DFT results

zinc-blende InP, complex formed by beryllium substituting for indium and oxygen substituting for phosphorus, charge +2, Cs symmetry / PBEsol at r²SCAN's lattice / d(Be–O) at the defect (64-atom host supercell, 1 k-point) 1.491 Å